DFT results

Sr2Cu [C2/m], (010) surface, 4.3 Å film; r2SCAN; electron work function: 2.5 eV
CaAuCuGe2 [I-4m2]; PET-OMAD-S (machine-learned potential) (remark: without LO-TO splitting); highest-frequency Γ mode without LO–TO splitting: 242 cm^-1
La2Rh4ZnGe3 [C222], Sn_Ge (4-fold site), substitution level 1/9; PBEsol; density of states N(E) averaged over approximately E_F ± 0.4 eV: 0.604 states/eV per atom
Zn4P6N12O [I-43m], Sb_P, substitution level 1/12; r2SCAN; lattice parameter a: 8.099 Å; mean dopant-site bond length (CN = 4): 1.924 Å; relative change in volume per atom: 2.833 %
In3B3P5As [P3m1], Ga substituting for B (next to 3 As and 1 P), 1 in 9; LDA (remark: doubtful: it includes the strain energy of another functional's geometry); energy of substitution: -1.2 eV
ZrAu2Al [P6_3/mmc]; EAM (force field); lowest optical-branch frequency at the BZ center (negative for an imaginary mode): 39.95 cm^-1
(010) TiIn2 surface [Cmmm], thickness t = 13.1 Å; HSE06; theoretical E_g: 0.0 eV
LaYSbO4I [I4/mmm]; SevenNet-l3i5 (machine-learned potential); Voigt–Reuss–Hill shear modulus: 21.70 GPa; Hill Young's modulus E_H: 57.50 GPa; highest Gamma-point phonon wavenumber of the calculated cell: 537.3 cm^-1; mixing enthalpy with respect to P4/mmm LaY2O4I and P4/mmm LaSb2O4I: -33.87 meV per atom; VRH Poisson's ratio: 0.325